Computed values

rev-vdW-DF2 on r2SCAN+rVV10 geometries run on amorphous Si₄₆N₃₂C₂₆H₂₈ (SiCN:H, [H] = 21 at.%), one CO2 molecule, site of lowest insertion energy in one supercell, nearest atom of the unperturbed glass 2.44 Å from its center, tightest contact C–H 2.52 Å (remark: not checked against measurements; the glass is a bond-switching model; for the intact gas, which may also react with the glass) finished: binding energy of the dissolved species in the host (free gas as zero, negative if bound) = -0.38 eV
harmonic transition-state theory on rev-vdW-DF2 run on reaction cyclo[CH2CHCHCHCHCH]* → C6H6* + H* on Si-terminated tetragonal MoSi2(112) (remark: this method missed its lab check on barriers) finished: 200 °C forward rate constant, log10(k/s⁻¹) = 7.6, 300 °C forward rate constant, log10(k/s⁻¹) = 8.8, 400 °C forward rate constant, log10(k/s⁻¹) = 9.7, log10 of the reverse reaction rate per site in s⁻¹ at unit coverages and 300 °C = 5.5
r2SCAN+rVV10 run on NiCl₂(10-14) facet, reaction Ni* + Cl* + HNMe2(g) → Ni(NMe2)* + HCl(g) at a top Ni atom (originally bonded to 5 Cl), periodic surface cell, 1.44 nm² in area (remark: not checked against measurements) finished: reaction energy ΔE for taking up the ligand = 0.63 eV
r2SCAN-D4/SMD//B3LYP-D4 run on Si–N bond scission by water in the aqueous phase for silicon oxynitride modeled as the Si(OSiH₃)₂(OH)-NHSiH₃ cluster, alternative associative route rather than the lowest found, in neat water with 3 additional explicit waters (remark: this method missed its lab check; ωB97M-V's Si-N barriers are far below those from measured etch rates) finished: ΔG‡ at 25 °C (maximum rise in G from the reactants or any prior minimum) = 67.8 kJ/mol
harmonic transition-state theory on rev-vdW-DF2 run on the reaction CH3CH2CH2C* → CH3CH2CHC* + H* on Al-terminated θ-CuAl2(001) (remark: this method missed its lab check on barriers; the surface itself rearranges) finished: 200 °C forward rate constant, log10(k/s⁻¹) = 2.5, 300 °C forward rate constant, log10(k/s⁻¹) = 4.4, 400 °C forward rate constant, log10(k/s⁻¹) = 5.7, log10 of the reverse reaction rate per site in s⁻¹ at unit coverages and 300 °C = 8.2
transition-state theory on optB88-vdW//r2SCAN+rVV10 run on a-Si₂N₂O surface with 1.7 NH₂ nm⁻², 3.4 OH nm⁻² and 3.4 NH nm⁻², reaction O-[C3H9Si]* + HfCl4 → O-HfCl3* + [C3H9Si]Cl at a full inhibitor layer of (dimethylamino)trimethylsilane (bound by SiMe3(NMe2) + H* → SiC3H9* + C2H7N; 2.5 per nm²), cell footprint 1.18 nm², gas pressure set to 10 Pa (remark: not checked against measurements; its edge-sharing tetrahedra may be unusually reactive; one patch of a glass that a learned potential made; the slab has a lower form; with estimated vibrations) finished: log10 of the net rate per site in s⁻¹ at 150 °C, for this reaction in the absence of competing ones = -18.5, log10 of the net rate per site in s⁻¹ at 250 °C, for this reaction in the absence of competing ones = -15.3, log10 of the net rate per site in s⁻¹ at 350 °C, for this reaction in the absence of competing ones = -13.1
HSE06 run on 4H-SiC [P63mc], Cu on Si's site, 4H polytype, charge -1, spin 1, on the hexagonal site of Si, about C3v symmetry, nucleus: C with 3 Si at 1.84 to 1.85 Å and 1 Cu at 2.02 Å, 2.02 Å from the atom with the most spin, mean of 3 alike (remark: not fully relaxed) finished: A(¹³C) principal value (smallest in magnitude) = 16.5 MHz, ¹³C hyperfine tensor eigenvalue with the second-largest absolute value = 19.4 MHz, principal ¹³C hyperfine coupling constant of largest magnitude = 61.6 MHz, core polarisation term of the ¹³C isotropic HFCC = -17.7 MHz
r2SCAN+rVV10 run on bare W(110) slab, methoxo(methyl)bis(methylcyclopentadienyl)hafnium adsorbed on a full inhibitor layer of butylphosphonic acid (bound by BuPO3H2 → PC4H10O3* + ½ H2; 5.4 per nm²), less one molecule per cell,, 1.48 nm² of surface per supercell (remark: not checked against measurements; the reference layer relaxed to a lower form) finished: adsorption energy for molecular (undissociated) adsorption, negative if favourable = -0.64 eV
rev-vdW-DF2 run on Ni_i (intralayer) in free-standing monolayer 2H-WSe₂ finished: favoured charge state q for E_F in the middle of the gap = 0.00 e
ωB97M-V without VV10//ωB97X-D3(BJ) run on gaseous CoH(CO)2, name: dicarbonylhydridocobalt finished: total dipole moment = 2.50 D
HSE06 run on substitutional fluorine impurity (F_O) in amorphous In-Ga-Zn-O of composition In:Ga:Zn = 1:1:4, fourfold oxygen site, Zn–O bonds of 1.94, 1.99, 2.01 and 2.02 Å before substitution, ε_F at the CBM, ½F₂ and ½O₂ as references (remark: a learned potential made the glass; not checked against measurements; one site in one model; may include the glass's own relaxation; in a larger cell the conduction band may take its electrons) finished: E_f (q = -1) = 0.73 eV
RPBE//rev-vdW-DF2 run on decomposition of surface-bound BF₂ to surface-bound BF and fluorine adatom on Rh(211) finished: reaction barrier measured from the adsorbed reactant = 0.91 eV